Simulation summary

The band of the O-H stretch of weakly hydrogen-bonded OH bonded to Si (the lower in wavenumber of 2 such; 2 modes per cell) at the reacting site before the step O-HfCl3* + Me2NNH2 → O-HfCl2(NHNMe2)* + HCl (earlier: HfCl4 binds at O-H and loses Cl as HCl) on low-cristobalite SiO<sub>2</sub>(101) (single-silanol coverage: 4.9 nm⁻²) (1.6 nm² cell) was studied in r2SCAN+rVV10 (remark: such values missed their lab check in r2SCAN+rVV10; rough for a hydrogen-bonded group), where its Morse-estimated fundamental ν<sub>01</sub> equals 3516 cm-1.

The band of the antisymmetric N-H stretch of hydrogen-bonded NH2 bonded to Si (6 modes per cell) at the reacting site before the step N-H* + HfCl4 → N-HfCl3* + HCl on β-phase Si<sub>3</sub>N<sub>4</sub> (10-10) surface with areal densities of 4.5 NH<sub>2</sub>/nm² and 4.5 NH/nm² (1.3 nm² cell) was studied in r2SCAN+rVV10 (remark: such values missed their lab check in r2SCAN+rVV10; rough for a hydrogen-bonded group), where its Morse-estimated fundamental ν<sub>01</sub> equals 3371 cm-1.